Simulation summary

Compound, Space group, Method, Result
MgTiN2, I41/amd, GW (G0W0@HSE06), theoretical bandgap 0.94 eV
Sr3EuRhO6, "R-3c, #167", DFT (r2SCAN), principal EFG component V_zz at the O site 8.55 ×10²¹ V/m²; EFG asymmetry parameter η at the O site 0.13; magnitude of e²qQ/h at the O site 5.29 MHz; highest-frequency O NQR line 1.58 MHz
Cs2IrBr4Cl2, "I4/mmm, #139", r²SCAN+rVV10, saturation magnetization 0.041 T; spin polarisation P(E_F) -100 %
K3Li2ZnF8, "C2/m, #12", r²SCAN shifted to the HSE06 gap, "n (E ∥ b, λ = 589 nm) 1.38; refractive index at 589 nm at 23° to the c axis 1.44; n (λ = 589 nm, E at 27° to a) 1.75"
CsLiZnS2, "I-4m2, #119", DFT (r2SCAN), first-neighbor distance r(Li–S) 2.40 Å; first-neighbor distance r(Zn–S) 2.40 Å; first-neighbor distance r(Cs–S) 3.64 Å
CaY2Ni4In2, "C2/m, #12", DFT (r2SCAN), Im ε_inter at ħω = 0.5 eV 82; Im ε_inter at ħω = 0.75 eV 52; Im ε_inter at ħω = 1 eV 32; Im ε_inter at ħω = 1.25 eV 22; Im ε_inter at ħω = 1.5 eV 18; Im ε_inter at ħω = 2 eV 15
Y2InN, "P63/mmc, #194", DFT (r2SCAN), first-neighbor distance r(Y–N) 2.44 Å; first-neighbor distance r(Y–In) 3.30 Å
Sr2PuO4, Pbam, r²SCAN shifted to the HSE06 gap, direct absorption onset at α = 1 μm⁻¹ 3.55 eV; theoretical absorption onset energy minus bandgap 0.06 eV; direct absorption onset at α = 10 μm⁻¹ 4.99 eV; α_dir(589 nm) 0.00 per μm; maximum theoretical PV efficiency for a 0.5-micrometer-thick absorber (direct absorption only) 0.9 %
Li6Yb(BO3)3, "P21/c, #14", DFT (r2SCAN), net magnetic moment μ 0.05 μB per atom
MnCrVSe4, "Cm, #8", DFT (r2SCAN), cell volume per atom 20.3 Å3/atom
Na2InNp3Te6, "C2/m, #12", r²SCAN+rVV10, cell volume per atom 33.6 Å3/atom
PdCrIrO6, "P-31c, #163", DFT (r2SCAN), average Bader charge of Pd 1.46 e; average Bader charge of Cr 2.00 e; average Bader charge of Ir 2.03 e; average Bader charge of O -0.91 e
ordered Ta0.5Nb0.5B2, "Immm, #71", DFT (r2SCAN), worst-axis ρ_0λ 7.46 ×10⁻¹⁶ Ω m²
SrPdBi, Pnma, r²SCAN+rVV10, modulus of elasticity in shear 29.2 GPa; Young modulus 75.8 GPa; negative ratio of transverse to axial strain 0.30; crystallographic density D_x 8.59 g/cc; bulk modulus B 61.4 GPa; universal anisotropy index (5G_V/G_R + K_V/K_R − 6) 0.18
La2Si3, "Cmcm, #63", DFT (r2SCAN), net magnetic moment μ 0.04 μB per atom
BaCu4TiO(PO4)4, "P4212, #90", r²SCAN+U, distance to the convex hull 0.0 meV atom⁻¹; crystallographic density D_x 4.21 g/cc